compound	space group	system	functional	result
ZrV2N3	No. 164	-	r2SCAN	lattice constant a 3.042 Å; lattice constant c 7.314 Å; density 6.661 g/cm³; mean distance to the nearest neighbour 2.116 Å; shortest distance between two atoms 2.092 Å
Janus PtSSe	-	-	PBE+D3(BJ)	lattice constant a 3.677 Å; lattice constant c 4.709 Å; density 9.221 g/cm³; mean distance to the nearest neighbour 2.450 Å; mean spacing of the layers 4.709 Å
SrAlGe	-	(11-20) film, thickness ≈ 11 Å, indices referred to the ordered cell	PBEsol	lattice constant a 4.656 Å; lattice constant b 7.425 Å; mean distance to the nearest neighbour 2.761 Å; height between the outermost atoms 8.985 Å
tetragonal magnesium fluoride(110) slab	-	13.1 Å thick film	PBEsol	surface energy 0.67 J/m²